Ca2CrWO6 (P-1) / r²SCAN+U / spontaneous polarisation: 0.0 μC/cm²
La2BiCuSe5 (Cmc21) / r²SCAN+rVV10 / spontaneous polarisation: 20.1 μC/cm² / switching barrier upper bound: 51.0 meV/atom / polar well depth upper bound: 51.0 meV/atom / ideal switching field upper bound: 25.9 MV/cm / non-polar reference's energy above the crystal: 51.0 meV/atom
rubidium copper trichloride (C2/c) / r2SCAN meta-GGA / spontaneous polarisation: 0.0 μC/cm²
CaLaAgF6 (P3) / r2SCAN meta-GGA / spontaneous polarisation: 5.0 μC/cm² / switching barrier upper bound: 0.2 meV/atom / polar well depth upper bound: 0.2 meV/atom / non-polar reference's energy above the crystal: 0.2 meV/atom